First-principles data

When Te substituting for S in Nb2SC MAX phase (P63/mmc) (1 in 8) is calculated with DFT (r2SCAN), the density of states within about 0.4 eV of the Fermi energy is 0.431 states/eV per atom.
When copper-site iridium in cubic Ti4Cu2O (Fd-3m, cubic) (1 in 8) is calculated with DFT-PBEsol, the density of states within about 0.4 eV of the Fermi energy is 0.893 states/eV per atom, the net magnetic moment of the simulation cell (spin only) is 0.000 Bohr magnetons and the highest spin moment of any atom is 0.000 Bohr magnetons.
When a neutral vacancy on the platinum sublattice (next to 10 Cu and 2 Ni) in orthorhombic Pt4Ni3Cu9 (Amm2, orthorhombic) (32-atom cell) is calculated with DFT (r2SCAN), the mean outward NN displacement Δr around the defect is -0.048 angstrom and the max. displacement of host atoms is 0.071 angstrom.
We ran DFT (r2SCAN) on germanium-site copper in orthorhombic Cd2GeAs4 (Pnma, orthorhombic) (1 in 4) and found that its computed maximum gap around the Fermi energy is 0.315 eV and its computed ε(lowest unoccupied) − ε(highest occupied) is 0.000 eV.
We ran DFT (r2SCAN) on monoclinic LaRhGe(001) (C2/m, monoclinic) (20.7 Å film) and found that its WF is 2.55 eV.
When scandium-site gadolinium in wolframite-type scandium niobate (P2/c, monoclinic) (1 in 4) is calculated with DFT-PBEsol, the a is 4.894 angstrom, the unit-cell parameter b is 5.652 angstrom, the length of lattice vector c is 5.127 angstrom, the average distance from the dopant site to its 6 nearest neighbors is 2.270 angstrom and the ΔV/V (per-atom volumes) is 2.589 %.
We ran DFT (r2SCAN) on hexagonal MgZrAl (P-62m, hexagonal) and found that its density of states within about 0.4 eV of the Fermi energy is 0.522 states/eV per atom.
We ran BEEF-vdW on monoclinic MgZn3SeTe3 (Cm, monoclinic) (remark: doubtful: it includes the strain energy of another functional's geometry) and found that its formation energy from the elements is -0.62 eV/atom.
We ran hybrid DFT (HSE06) on monoclinic Cd3SSe2(010) (Cc, monoclinic) (12.7 Å film) and found that its computed Eg is 2.10 eV.
We ran hybrid DFT (HSE06) on monoclinic Zr2CoGe(001) (P21/m, monoclinic) (6.9 Å film) (remark: doubtful: it includes the strain energy of another functional's geometry) and found that its γ_surf is 1.75 J/m2.
When monoclinic Nb4Rh4As3P (Pm, monoclinic) is calculated with optB86b-vdW (remark: doubtful: it includes the strain energy of another functional's geometry), the energy of mixing ΔE_mix (reference states: NbRhP and NbRhAs, both in space group Pnma) is 1.151 meV per atom.
We ran hybrid DFT (HSE06) on Hf substituting for Ta in Ti2TaSb (P42/mmc) (1 in 8) and found that its ΔE_sub is 0.00 eV.